Calculated properties

We ran DFT-r2SCAN on H diffusion along the (21-31) twin boundary in hcp Ru (remark: this method missed its lab check) and found that its H_i migration barrier, [-12-1-3] direction is 0.20 eV and its migration barrier of the interstitial H (in the plane, perpendicular to [-12-1-3]) is 0.69 eV.

We ran r2SCAN+rVV10 on SrSnO3 with the perovskite structure ((111) film at 0% biaxial strain, space group Pnma, pseudocubic axes a ≤ b ≤ c) (remark: this method missed its lab check; r2SCAN+rVV10 missed a lab check of how strain shifts anatase's soft mode) and found that its proportion of the ionic dielectric response along b arising from the soft phonon is 0.23 and its soft-mode dielectric strength normalised to the sum over all polar phonons (E ∥ c) is 0.23.

When sodium interstitial close to the SiO2/Si3N4 interface (4.4 Å deep in the amorphous Si3N4 measured from interface #2, number of N bonds 4 for charge +1 e and 4 for charge -1 e) is calculated with DFT-HSE06 (remark: one site in one model; this method missed its lab check), the effective U for charge state 0 is -1.24 eV.

We ran transition-state theory on HSE06-D3(BJ)//r2SCAN+rVV10 with a ωB97M-V cluster correction on the reaction O-H* + O-SiHMe(OEt)* → (O)2SiHMe* + EtOH (later ligand exchange; following O-H* + SiHMe(OEt)2 → O-SiHMe(OEt)* + EtOH; the grafted Si is bonded to one O of the surface) on a-SiO2 at a surface coverage of 4.1 OH/nm² (in-plane supercell area of 1.45 nm²) (remark: r2SCAN+rVV10 missed its lab check on barriers; one patch of a glass that a learned potential made; the reference surface relaxed to a lower form) and found that its lg(k/s⁻¹) for passage through the transition state at 100 °C is -7.6, its lg(k/s⁻¹) for passage through the transition state at 200 °C is -3.6, its lg(k/s⁻¹) for passage through the transition state at 300 °C is -0.9 and its lg(k/s⁻¹) for passage through the transition state at 400 °C is 0.9.

We ran DD-r2SCAN on a C substitutional on O complexed with an Y substitutional on Hf in hafnium oxide (HfO2) in No. 29 (global-minimum configuration found for each charge state) (remark: the supercell may bias an open shell's anisotropy; not checked against measurements) and found that its lowest eigenvalue of the elastic dipole tensor in charge state 0 (positive for lattice expansion) is 0.4 eV, its intermediate eigenvalue of the elastic dipole tensor in charge state 0 (positive for lattice expansion) is 17.5 eV and its elastic dipole tensor, max. principal value (q = 0, > 0 for expansion) is 25.4 eV.

When Mg on Si's site next to P on Si's site in 4H-SiC in P63mc (4H polytype, charge 0, spin 1/2, on the quasi-cubic site of Si and the quasi-cubic site of Si, about C1 symmetry, nucleus: Si with 4 C at 1.87 to 1.89 Å, 1.87 Å from the atom with the most spin) is calculated with DD-PBE0 on HSE06 geometries, the Voronoi atomic spin population ρ is 0.007 electrons.

We ran LAK on r2SCAN geometries on an In atom (neighbours O at 2.00, 2.08, 2.09, 2.15 and 2.59 Å; nearest metal Zn at 3.06 Å; 3.72 Å from the defect) at an O vacancy (charge +1; the missing O was bonded to 3 In; nearest metals In at 2.2 Å, In at 2.3 Å, In at 2.8 Å, Zn at 3.6 Å and In at 3.7 Å) in amorphous In-Ga-Zn oxide (In:Ga:Zn = 10:1:1) (remark: not checked against measurements; a learned potential made the glass; it may ionize in a larger cell; the isotropic part lacks core polarization; this form is never the stable one in HSE06) and found that its ¹¹⁵In isotropic hyperfine coupling constant is 57.6 MHz, its ¹¹⁵In hyperfine interaction along the principal axis of weakest coupling is 56.6 MHz, its ¹¹⁵In hyperfine coupling tensor principal component (intermediate in magnitude) is 57.5 MHz and its strongest principal hyperfine coupling to the indium-115 nucleus is 58.7 MHz.

When the gas-phase abstraction Cu(Me-amd) + Cl → Cu(CH3NC(CH3)NCH2) + HCl (Me-amd: N,N'-dimethylacetamidinate) is calculated with transition-state theory with Eckart tunneling on r2SCAN-D4//ωB97X-D3(BJ) (remark: not checked against measurements; in ωB97M-V at 300 °C it's limited by collisions, so only an upper bound; overstated, as the saddle lies below the reactants; the pair may be trapped as a complex), the log₁₀ of the rate coefficient in cm³ molecule⁻¹ s⁻¹ at 100 °C in the high-pressure limit is -9.4, the log₁₀ of the rate coefficient in cm³ molecule⁻¹ s⁻¹ at 200 °C in the high-pressure limit is -9.3, the log₁₀ of the rate coefficient in cm³ molecule⁻¹ s⁻¹ at 300 °C in the high-pressure limit is -9.3 and the log₁₀ of the rate coefficient in cm³ molecule⁻¹ s⁻¹ at 400 °C in the high-pressure limit is -9.3.

When the reaction Ni(CO)* → Ni* + CO* on Si-terminated NiSi2(111) precovered with 10.4 Si per nm² (1.15 nm² cell) is calculated with optB88-vdW//rev-vdW-DF2 (remark: the same calculation in rev-vdW-DF2 missed its lab check on clean surfaces' barriers; the surface itself rearranges; it binds differently on the clean surface; the clean surface's value is doubtful), the ΔETS relative to the clean surface (gas-phase reference for both) is 0.24 eV.

When an F atom (bonded to 2 Ga of the surface) of reacted NF3 (split into N2 (with N from the slab, on Ga) and 3 × F (on Ga)) on bare GaN(10-10) (coverage 1.01 per nm²) is calculated with r2SCAN+rVV10 (remark: other products may be lower), the shortest F–Ga_surf bond distance is 1.93 angstrom, the maximum bond length r_max(F–Ga_surf) is 1.94 angstrom and the Δz above the uppermost heavy atom of the adsorbate-free surface is -0.2 angstrom.

When an H atom (of a hydroxyl; nearest O at 0.973 and 2.20 Å; its O has Zn at 1.96 Å (which has 5 O), Ga at 2.10 Å (5 O), Zn at 2.40 Å (5 O)) at interstitial H (charge +1; as a hydroxyl; nearest metals Zn at 2.4 Å, Ga at 2.7 Å, Zn at 2.8 Å, Ga at 2.8 Å and Zn at 2.9 Å) in a-InGaZnO4 (low density, 5.53 g/cc) is calculated with DFT-r2SCAN (remark: such values missed their lab check, which had only other elements; a learned potential made the glass), the ²H quadrupole coupling C_Q (eQV_zz/h) is 0.275 MHz and the quadrupole asymmetry parameter η is 0.06.

When a surface O atom (bonded to H and 3 Zn; 0.1 Å above the adsorbate-free surface's top heavy atom) beside intact adsorbed iPrOH on hydroxyl-covered wurtzite-type ZnO(0001) bearing 5.6 bridge-bonded OH groups per square nanometer (surface concentration Γ = 0.92 nm⁻²) is calculated with r2SCAN ΔSCF on r2SCAN+rVV10 geometries (remark: the slab has an unscreened polarization field; the slab's own field lowers the top's lines by roughly 0.2 eV against the substrate's; at best metastable, as a reacted form is lower; a bond of the surface opens), the O 1s BE (vs. E_vac of the adsorbate-free surface, one-point calibration to experiment) is 534.45 eV, the oxygen 1s core-electron binding energy shift (ΔCEBE) from the same level in the substrate is 1.18 eV and the O 1s XPS shift due to initial-state effects, measured from the substrate's own peak is 0.14 eV.

We ran PBEsol on HSE06 geometries on a Bi substitutional on Y in C-type yttrium oxide (charge -1, spin 1/2, on the Y site with 6 O at a mean 2.28 Å, about C3 symmetry, nucleus: O with 4 Y at 2.25 to 2.32 Å, 5.69 Å from the atom with the most spin, mean of 3 alike) (remark: this charge is never the stable one) and found that its isotropic ¹⁷O hyperfine constant A_iso is -1.72 MHz, its ¹⁷O anisotropic hfi parameter (A∥ − a)/2 is -0.34 MHz, its ¹⁷O NQCC is -0.83 MHz and its Voronoi atomic spin population ρ is 0.002 electrons.

When CH3 adsorbed on the Al-terminated RuAl(100) surface pre-covered by 13.0 F nm⁻² (in-plane cell area 1.07 nm²) is calculated with RPBE//rev-vdW-DF2 (remark: the same calculation in rev-vdW-DF2 missed its lab check on clean surfaces; the surface itself rearranges; the layer rearranges into a higher form than its reference, and a lower one may exist), the adsorbate binding energy (negative = attractive) is -0.56 eV and the coverage-induced change in adsorption energy from the clean surface (positive if weaker) is 1.48 eV.

We ran PBEsol ΔSCF on r2SCAN+rVV10 geometries on a C atom (in CH3; bonded to 3 H, and to Si of the surface) of reacted AlMeCl2 (split into AlCl3 (with Cl from the slab, with no bond to the surface) and CH3 (on Si)) on Si(100)-(2×1), with one Cl on each dimer atom (coverage 0.85 per nm²) (remark: not checked against measurements; other products may be lower) and found that its core-level C 1s binding-energy shift (relative to C bonded to 3 H and Al in gaseous AlMeCl2) is -0.88 eV.

We ran RPBE//r2SCAN+rVV10 on the reaction Hf(OiPr)2* + 2 F* → Hf vacancy + HfF2(OiPr)2(g) at a top Hf atom (originally bonded to 6 F; already out on the surface, 6.3 Å from its lattice site) on fluorinated monoclinic HfO2(-111), with 18.3 F per nm² (in a rebuilt form of the surface, 1.31 nm² cell) (remark: not checked against measurements; includes a rearrangement of the surface; the surface has many rebuilt forms, and lower ones may exist; the surface is metastable, as it has a lower form) and found that its desorption energy (E_des) of the etch product is -0.21 eV.